First-principles data

Ca2AuO2Br (R-3m), (11-20) surface, 5.7 Å film by DFT-PBEsol -> γ_surf 0.74 J m⁻²
brannerite-type UTi2O6, (110)-oriented surface, 6.8 Å thick film by DFT-PBEsol -> γ_surf 0.81 J m⁻²
NbPtSi (Pnma, No. 62), (010)-oriented surface, 3.8 Å thick film by DFT-HSE06 (remark: doubtful: it includes the strain energy of another functional's geometry) -> γ_surf 2.39 J m⁻²
In3PSb2 (P-3m1), (11-20) surface, 8.0 Å film by DFT-HSE06 (remark: doubtful: it includes the strain energy of another functional's geometry) -> γ_surf 0.45 J m⁻²
BaTeI (Immm, No. 71), (010)-oriented surface, 13.0 Å thick film by r2SCAN+D4+SOC (remark: doubtful: it includes the strain energy of another functional's geometry) -> γ_surf 0.19 J m⁻²
MgIn2 (P-62m), (10-10) surface, 14.5 Å film by DFT-PBEsol -> γ_surf 0.59 J m⁻²
Ca3Cu4Si2 (C2/m, No. 12), (010)-oriented surface, 8.0 Å thick film by AM05 (remark: doubtful: it includes the strain energy of another functional's geometry) -> γ_surf 1.28 J m⁻²
HfNbTi2C4 (Cm, No. 8), (010)-oriented surface, 7.8 Å thick film by DFT-HSE06 (remark: doubtful: it includes the strain energy of another functional's geometry) -> γ_surf 3.77 J m⁻²
HfTi3C2N2 (P4mm), (110) surface, 4.4 Å film by r2SCAN+SOC (remark: doubtful: it includes the strain energy of another functional's geometry) -> γ_surf 1.65 J m⁻²
In3AlN4 (R-3m), (11-20) surface, 8.0 Å film by MACE-MPA-0 (machine-learned potential) -> γ_surf 1.35 J m⁻²
Ir3Co4 (R3m, No. 160), (11-20)-oriented surface, 6.6 Å thick film by MACE-MPA-0 (machine-learned potential) -> γ_surf 2.47 J m⁻²
KTiS2 (R3m, No. 160), (11-20)-oriented surface, 5.3 Å thick film by TM (remark: doubtful: it includes the strain energy of another functional's geometry) -> γ_surf 0.49 J m⁻²
HfZrAsP (R3m, No. 160), (11-20)-oriented surface, 3.7 Å thick film by DFT-PBEsol -> γ_surf 1.68 J m⁻²
Cu2CdGeS3Se (Cm, No. 8), (010)-oriented surface, 11.7 Å thick film by DFT (LDA) (remark: doubtful: it includes the strain energy of another functional's geometry) -> γ_surf 0.75 J m⁻²
chalcopyrite zinc germanium nitride, (110)-oriented surface, 8.0 Å thick film by SOGGA (remark: doubtful: it includes the strain energy of another functional's geometry) -> γ_surf 1.91 J m⁻²
RhPt3 (R-3m), (11-20) surface, 5.5 Å film by DFT-HSE06 (remark: doubtful: it includes the strain energy of another functional's geometry) -> γ_surf 2.19 J m⁻²
RaBe2P2 (I4/mmm), (100) surface, 11.3 Å film by DFT-PBEsol -> γ_surf 0.84 J m⁻²
Mn3Sn2 (R-3m, No. 166), (10-11)-oriented surface, 4.5 Å thick film by DFT-r2SCAN (remark: not the ground state; doubtful) -> γ_surf 0.90 J m⁻²
Hf2Ti3Ge4 (P21/c, No. 14), (010)-oriented surface, 10.3 Å thick film by DFT-r2SCAN -> γ_surf 2.18 J m⁻²
potassium hexafluoroantimonate(V) (Fm-3m, No. 225), (001)-oriented surface, 4.5 Å thick film by DFT-r2SCAN (remark: doubtful: it includes the strain energy of another functional's geometry) -> γ_surf 0.09 J m⁻²
PtGaAl4 (I41/amd), (110) surface, 4.2 Å film by DFT-HSE06 (remark: doubtful: it includes the strain energy of another functional's geometry) -> γ_surf 1.26 J m⁻²
rubidium silver bismuth chloride (I4/m, No. 87), (100)-oriented surface, 14.6 Å thick film by r2SCAN+D3(BJ)-ATM -> γ_surf 0.28 J m⁻²
Cr5Co (Cmmm, No. 65), (100)-oriented surface, 7.9 Å thick film by MEAM (force field) -> γ_surf 1.91 J m⁻²
SrMg2PtIn (I4mm, No. 107), (100)-oriented surface, 8.7 Å thick film by DFT (LDA) (remark: doubtful: it includes the strain energy of another functional's geometry) -> γ_surf 1.03 J m⁻²
In6N3PAs2 (P31m), (10-10) surface, 17.3 Å film by DFT-PBEsol -> γ_surf 0.14 J m⁻²
La3Ni4Si2 (C2/m, No. 12), (010)-oriented surface, 8.0 Å thick film by DFT-r2SCAN -> γ_surf 1.42 J m⁻²
InAlAsSb (R3m, No. 160), (11-20)-oriented surface, 6.5 Å thick film by DFT-r2SCAN -> γ_surf 0.57 J m⁻²
Ni2CuSn4 (R-3m, No. 166), (10-11)-oriented surface, 7.1 Å thick film by DFT-r2SCAN -> γ_surf 0.86 J m⁻²
L12 TaCo3, (311)-oriented surface, 4.3 Å thick film by PET-OMat-S (machine-learned potential) -> γ_surf 2.71 J m⁻²
La3FeAl3Si2 (P-62m), (10-10) surface, 12.2 Å film by HISS (remark: doubtful: it includes the strain energy of another functional's geometry) -> γ_surf 1.13 J m⁻²
BaAgInP2 (C2/m, No. 12), (110)-oriented surface, 8.1 Å thick film by r2SCAN+D4 -> γ_surf 0.66 J m⁻²
Al2SSe2 (Imm2, No. 44), (010)-oriented surface, 11.3 Å thick film by HISS (remark: doubtful: it includes the strain energy of another functional's geometry) -> γ_surf 0.60 J m⁻²